Compound, Space group, System, Theory, Result
Hf6Co4Cu5Au, No. 38, under uniaxial strain of -0.8% in the [001] direction, r²SCAN, longest distance from Hf to its first shell of neighbours 2.592 Å; mean transverse strain 0.263 %
HfTa2Te6, No. 12, under an applied pressure of 3 GPa, r2SCAN+D3(BJ), longest distance from Hf to its first shell of neighbours 2.830 Å; change in volume -7.211 %
HfSe3 (hafnium triselenide), No. 11, -2% biaxial strain parallel to (001), r2SCAN+D3(BJ), longest distance from Hf to its first shell of neighbours 2.825 Å; strain normal to the (001) plane 0.947 %
HfZr3Ti4Ge4, No. 38, -2.4% biaxial strain parallel to (010), r²SCAN, longest distance from Hf to its first shell of neighbours 2.816 Å; strain normal to the (010) plane 1.655 %
HfRh5, Cmmm, at 8 GPa, r²SCAN, longest distance from Hf to its first shell of neighbours 2.760 Å; change in volume -2.929 %
HfCoSi, No. 62, +1.2% biaxial strain parallel to (001), r²SCAN, longest distance from Hf to its first shell of neighbours 3.335 Å; strain normal to the (001) plane -1.029 %
HfO2 (hafnium oxide), No. 60, under uniaxial strain of +0.75% in the [001] direction, HSE, longest distance from Hf to its first shell of neighbours 2.146 Å; mean transverse strain -0.204 %
HfZr5GaSb2, Amm2, -3% biaxial strain in the (001) plane, r²SCAN, longest distance from Hf to its first shell of neighbours 3.374 Å; strain normal to the (001) plane 2.479 %
HfTiVSe6, No. 8, under uniaxial strain of -1.5% in the [010] direction, r2SCAN+D3(BJ), longest distance from Hf to its first shell of neighbours 2.664 Å; mean transverse strain 0.411 %
HfTe5 (hafnium pentatelluride), No. 63, under uniaxial strain of -1.5% in the [100] direction, r2SCAN+D3(BJ), longest distance from Hf to its first shell of neighbours 2.960 Å; mean transverse strain 0.414 %
HfTiMo2Si4, No. 25, under an applied pressure of 6 GPa, r²SCAN, longest distance from Hf to its first shell of neighbours 3.141 Å; change in volume -3.458 %
HfSTe, No. 39, -, r2SCAN+D3(BJ), longest distance from Hf to its first shell of neighbours 2.538 Å
CeCuHf2N4, No. 63, +0.8% biaxial strain parallel to (001), GGA-PBEsol, longest distance from Hf to its first shell of neighbours 2.332 Å; strain normal to the (001) plane -0.454 %
Cu2MnHfS4, No. 121, +1% biaxial strain parallel to (010), HSE, longest distance from Hf to its first shell of neighbours 2.411 Å; strain normal to the (010) plane -0.949 %
HfZrSi4C6, No. 8, +2% biaxial strain parallel to (001), HSE, longest distance from Hf to its first shell of neighbours 2.213 Å; strain normal to the (001) plane -2.019 %
Hf2CoSi2, No. 12, -1.5% biaxial strain parallel to (001), r²SCAN, longest distance from Hf to its first shell of neighbours 3.521 Å; strain normal to the (001) plane 0.975 %
HfAlGe, No. 63, +0.75% biaxial strain parallel to (001), r²SCAN, longest distance from Hf to its first shell of neighbours 3.319 Å; strain normal to the (001) plane -0.672 %
HfNb2P, Cmcm, at 5 GPa, r²SCAN, longest distance from Hf to its first shell of neighbours 3.473 Å; change in volume -2.578 %
HfNbTaTiC4, No. 2, -1.6% biaxial strain parallel to (100), r²SCAN, longest distance from Hf to its first shell of neighbours 2.264 Å; strain normal to the (100) plane 0.905 %
Hf3TiTa4Si4, Amm2, -2% uniaxial strain along [010], r²SCAN, longest distance from Hf to its first shell of neighbours 2.770 Å; mean transverse strain 0.279 %
Hf3ZrPd4Ge4, Cm, -0.5% uniaxial strain along [100], r²SCAN, longest distance from Hf to its first shell of neighbours 3.315 Å; mean transverse strain 0.123 %
HfTiCr4, Pmma, -, r²SCAN, longest distance from Hf to its first shell of neighbours 3.036 Å
Hf2Ga3, No. 63, under uniaxial strain of +0.75% in the [010] direction, GGA-PBEsol, longest distance from Hf to its first shell of neighbours 3.105 Å; mean transverse strain -0.233 %
Na2CaHfTe4, P2/m, +2% biaxial strain in the (010) plane, HSE, longest distance from Hf to its first shell of neighbours 2.951 Å; strain normal to the (010) plane -0.920 %
ScAgHfS4, No. 74, under uniaxial strain of -3% in the [010] direction, HSE, longest distance from Hf to its first shell of neighbours 2.552 Å; mean transverse strain 0.984 %
Y2HfO5, No. 63, +1.2% biaxial strain parallel to (001), r²SCAN, longest distance from Hf to its first shell of neighbours 2.161 Å; strain normal to the (001) plane -0.791 %
HfZr2PdNi3Sb4, Pm, +1.6% biaxial strain in the (001) plane, r²SCAN, longest distance from Hf to its first shell of neighbours 3.276 Å; strain normal to the (001) plane -1.329 %
Hf3InP, Cmcm, +0.8% uniaxial strain along [010], r²SCAN, longest distance from Hf to its first shell of neighbours 2.506 Å
ordered Hf0.25Ti0.75O2, No. 8, +1% biaxial strain parallel to (100), r²SCAN, longest distance from Hf to its first shell of neighbours 2.118 Å; strain normal to the (100) plane -1.314 %
ZrSi2-type hafnium digermanide, -, under uniaxial strain of +2% in the [001] direction, r²SCAN, longest distance from Hf to its first shell of neighbours 3.103 Å; mean transverse strain -0.628 %